Calculated properties

Crystal	Space group	Case	Method	Result	observed
NbMoCo4	F-43m	-	GGA-PBE	near-Fermi-level density of states (DOS, window half-width ≈ 0.2 eV) 1.794 states/eV per atom	-
TiTa2Si6	C222	-	LDA	near-Fermi-level density of states (DOS, window half-width ≈ 0.2 eV) 0.233 states/eV per atom	-
TiNbAl2	Cmmm	-	WC	near-Fermi-level density of states (DOS, window half-width ≈ 0.2 eV) 0.629 states/eV per atom; average band velocity magnitude at EF 4.235 10⁵ m/s	-
CaMgSn2	P4/mmm	on the lattice of CaZnSn2	GGA-PBEsol	near-Fermi-level density of states (DOS, window half-width ≈ 0.2 eV) 0.416 states/eV per atom	-
PtSn4	Ccce	+1% biaxial strain in the (001) plane	GGA-PBEsol	near-Fermi-level density of states (DOS, window half-width ≈ 0.2 eV) 0.342 states/eV per atom; elastic strain energy 1.658 meV atom⁻¹; average in-plane stress (tensile positive) 1.226 GPa	-
cubic Laves phase yttrium dialuminide	-	-	r²SCAN	near-Fermi-level density of states (DOS, window half-width ≈ 0.2 eV) 0.554 states/eV per atom; Tm 1842 K	melting point = 1758 K
GePb3C4	R3m	external pressure of 15 GPa	GGA-PBEsol	near-Fermi-level density of states (DOS, window half-width ≈ 0.2 eV) 0.154 states/eV per atom	-
hafnium nitride	F-43m	-	GGA-PBE	near-Fermi-level density of states (DOS, window half-width ≈ 0.2 eV) 0.317 states/eV per atom	-